Simulation summary

Task: estimate the r2SCAN+rVV10 result for a surface Al atom (bonded to 5 O, and to O of the adsorbate; 1.9 Å below the adsorbate-free surface's top heavy atom) beside intact adsorbed HCOOH on Al2O3 (amorphous, 7.2 surface OH per nm²) (coverage 0.90 per nm²) (remark: one small patch, and a learned potential made the glass; the surface is metastable, as it has a lower form; at best metastable, as a reacted form is lower).
Answer: smallest bond length d(Al–O) 1.82 Å, max. Al-O bond distance 2.10 Å and bond length between surface Al and adsorbate O 1.97 Å